formula  system  method  remark  Arrhenius activation energy for reaction from the adsorbed state (250 °C) [eV]  log10 A (s⁻¹), reaction from the adsorbed state, 250 °C  log10[k(250 °C)/s⁻¹] for the adsorbed precursor state reacting  log10(k_rev/s⁻¹) at 250 °C  log10 of the forward rate per site in s⁻¹ at 250 °C, ignoring the reverse reaction
clean (111) surface of copper  reaction Ru(tmm)(CO)3 → Ru(tmm)(CO)2* + CO* (Ru(tmm)(CO)3 = tricarbonyl(trimethylenemethane)ruthenium) at a full inhibitor layer of hexafluoroacetylacetone (enol) (bound by Hhfac → C5HO2F6* + ½ H2; 2.7 per nm²), less one molecule per cell,, 1.48 nm² supercell, gas pressure 10 Pa  transition-state theory on r2SCAN+rVV10  not checked against measurements; the inhibitors move aside, over an unknown barrier; with estimated vibrations  0.43  13.1  8.9  7.0  4.2